First-principles data

1. NaInS2 (R-3m): DFT-HSE06 computed band gap 2.80 eV; vs measured: band gap = 2.3 eV
2. iron diboride (FeB2) (P21/m): DFT-r2SCAN formation energy -0.13 eV per atom